DFT results

formula; space group; system; functional; mean atomic volume [Å^3/atom]
ordered Sr0.5Ca0.5PdAl2Si; C2; +1.2% (100) biaxial strain; DFT-PBEsol; 18.9
Ag1 Cu2 Ga1 Te4; I-42m; -; DFT-r2SCAN; 27.5
WCu2Co; R-3m; -; DFT-PBEsol; 12.6
Cu2 Nb1 O6 V1; R3; -; SevenNet-l3i5+D3(BJ) (machine-learned potential); 10.7